Calculated properties

r²SCAN run on low-density amorphous InGaZnO₄ (5.53 g/cm³), O atom (neighbours Zn at 1.88 Å (which has 4 O), In at 2.07 Å (4 O), In at 2.18 Å (5 O); 3.01 Å from the defect) at an O vacancy with one H 2.6 Å away (charge 0; as H on metal; the missing O was bonded to 4 In; the metals nearest to the vacant site are In at 2.1 Å, In at 2.2 Å, In at 2.6 Å, In at 2.7 Å and Ga at 3.6 Å) (remark: a learned potential made the glass; this form is never the stable one in HSE06) finished: net s spin on the atom (in its PAW sphere) = 0.003 electrons, net p spin on the atom (in its PAW sphere) = 0.055 electrons